DFT results

According to transition-state theory on r²SCAN+rVV10, the reaction Mo(C6H6)2 → C12H11Mo* + H* (by C-H scission) at a full inhibitor layer of (dimethylamino)trimethylsilane (bound by SiMe3(NMe2) → SiC5H14N* + ½ H2; 2.0 per nm²) on clean (110) facet of W (surface cell area 1.48 nm², p = 10 Pa) (remark: not checked against measurements; a structure isn't fully relaxed; the inhibitors move aside, over an unknown barrier; with estimated vibrations) has a decadic logarithm of the reaction probability per incident molecule at 250 °C of -12.4.
At the transition-state theory on r²SCAN+rVV10 level, the reaction [C2H3O2]* + Mo(NtBu)2(NMe2)2 → NMe2* + [C2H3O2]Mo(NtBu)2(NMe2)* (Mo(NtBu)2(NMe2)2 = bis(tert-butylimido)bis(dimethylamido)molybdenum) at a full inhibitor layer of acetic acid (bound by AcOH → C2H3O2* + ½ H2; 5.6 per nm²) on TiN (100), bare (surface cell area 1.78 nm², p = 10 Pa) (remark: not checked against measurements; from a constrained structure, not a true saddle; with estimated vibrations) shows a decadic logarithm of the reaction probability per incident molecule at 250 °C of -43.2.